r2SCAN+rVV10 gives the (001) Mg2GeO4 surface in Imma, No. 74 a semilocal electron affinity of 3.33 eV and a semilocal ionisation energy of 7.11 eV. r2SCAN gives the (212) Nb2OsB2 surface in P4/mnc, No. 128 a surface energy of 2.88 J/m². r2SCAN+rVV10 predicts that MgCdZn2Te4 in I-4 (remark: no self-trapped carrier was found) has a hole self-trapping energy of 0.00 eV. the study of adsorption in HSE06 (starting from r2SCAN's structures) predicts that the (010) AgCu2PS4 surface in Pmn21, No. 31 (remark: at this coverage) has an adsorption energy of H by HSE06 of 1.10 eV. r2SCAN gives Ta4NiGe in P4/mcc an energy of formation of -0.32 eV per atom. r2SCAN predicts that Bi5CoFe4O15 in R3c has a volume of 12.2 Å³ per atom. the study of a defect (r2SCAN, along one configuration coordinate) gives a Sn dopant on a Hf site in Sr2HfO4 in P42/ncm, No. 138 a width of the defect's emission band at half its height, at 300 K of 0.68 eV and a defect's Huang-Rhys factor of 29.1. r2SCAN+rVV10 gives NaBaSn in Imm2 a shear modulus of 15 GPa and a Young's modulus of 37 GPa.